DFT results

HSE06 predicts that Y4InS2 in P21/m, monoclinic has a density of states within about 0.4 eV of the Fermi level of 0.499 states/eV per atom.
r2SCAN gives Si substituting for Bi in BaBi3 in Pm-3m, cubic (sublattice concentration 1/24) a lattice constant a of 5.124 Å.
PET-MAD-S 1.6 (machine-learned potential) predicts that AgInSn(110) surface in F-43m, cubic (t_film = 11.7 Å) has a surface energy of 0.59 J/m2.
HSE03 predicts that Mg9In2Sn in P4/mmm has a density of states within about 0.4 eV of the Fermi level of 0.349 states/eV per atom.